Calculated properties

HSE06 predicts that interstitial Ni in Al7BN8 (Cm) (an ordered alloy) (remark: a lower state may be missing; this method missed its lab check on levels) has an E_ZPL (electron capture, initial charge +1) of 2.72 eV, a d_FC (electron capture, initial charge state +1) of 0.91 eV, an average phonon energy ⟨ħω⟩ for electron trapping at a defect of charge +1 of 84 meV, a lower-bound Huang-Rhys factor for capture of an electron by the defect with charge +1 of 10.8, a classical energy barrier to non-radiative electron capture by the defect in charge state +1 of 0.91 eV and a photoluminescence peak energy for radiative recombination of a conduction-band electron with the defect in charge state +1 of 1.82 eV.
r2SCAN gives F on O's site next to Zn on Al's site in α-Al2O3 (R-3c) (charge -2) (remark: such values missed their lab check, which had only other elements) an Al 2p binding energy shift relative to defect-free bulk in the initial-state approximation (single atom 1.9 Å from the defect centre) of -0.41 eV, an Al 2p binding energy shift relative to defect-free bulk in the initial-state approximation (single atom 2.1 Å from the defect centre) of -0.55 eV, an Al 2p binding energy shift relative to defect-free bulk in the initial-state approximation (single atom 2.4 Å from the defect centre) of -1.01 eV, an Al 2p binding energy shift relative to defect-free bulk in the initial-state approximation (single atom 3.1 Å from the defect centre) of -0.67 eV and an Al 2p binding energy shift relative to defect-free bulk in the initial-state approximation (single atom 3.4 Å from the defect centre) of -1.33 eV.
DD-RSH-CAM gives Bi on Ga's site in GaAlSb2 (P-4m2) (an ordered alloy) (remark: a charge may not be stable) an upper limit of the stable charge-state range of 2 e.
DD-r²SCAN predicts that the Co_C defect in carbon (Fd-3m, #227) (total spin moment of 1 μB in the 0 charge state and 2 μB in the -1 charge state) has an ε(0/-) − E_v of 3.38 eV and an E_c − ε(0/-) of 2.21 eV.